DFT results

Formula; Symmetry; Case; Theory; Remark; Result
Ti3NbRu4; P4/mmm; (110) surface, 8.7 Å film; r²SCAN+rVV10; -; density of states within about 0.2 eV of the Fermi energy 0.636 states/eV per atom
HfZr₂Se₃Te₃; Cm, #8; -; r²SCAN+D3(BJ); -; mean atomic volume 28 Å^3/atom
VSiSb; P4/nmm; -; r²SCAN+SOC; -; density of states within about 0.2 eV of the Fermi energy 0.200 states/eV per atom
NbWS₃Te; Pm, #6; V_S[0] defect (site 3 of 3), 36-atom simulation cell; r²SCAN+D3(BJ); -; "mean outward relaxation of the nearest neighbours around the defect -0.037 Å; maximum change in position of a host atom 0.109 Å"
Sr2Au3Zn4Al; P-4m2; neutral Au interstitial, 30-atom cell, from the pure elements; r²SCAN; -; formation energy 0.6 eV
La₂Co₂Pb₃GeSi₂; C2, #5; -; HSE; -; mean atomic volume 21 Å^3/atom
Ga₄N₃P; R3m, #160; (11-20) facet, film 5.0 angstroms in thickness; HSE; doubtful: it includes the strain energy of another functional's geometry; γ_surf 1.1 J/m²
Sc₅IrPt₄; P4/mmm, #123; -; GGA-PBEsol; -; density of states within about 0.2 eV of the Fermi energy 0.585 states/eV per atom
Cs2PtCl4; P4/mmm; -; GGA-PBEsol; -; "computed widest DOS gap near the Fermi level E_F 2.099 eV; computed ε(lowest unoccupied) − ε(highest occupied) 2.099 eV"
SrMg₂O₃; Immm, #71; (100) facet, film 6.7 angstroms in thickness; GGA-PBEsol; -; IP 4.5 eV
Rb₂Cu₂HfTe₄; C222, #21; Bi_Te defect, on 1 of 16 sublattice sites; HSE; -; "a 6.282 Å; b lattice parameter 14.96 Å; c 6.281 Å; mean dopant–neighbour distance over the 3 closest atoms 2.765 Å; change in average atomic volume 0.256 %"
PbCd₂Se₃; C2/c, #15; (010) facet, film 18.5 angstroms in thickness; r²SCAN+rVV10; -; γ_surf 0.5 J/m²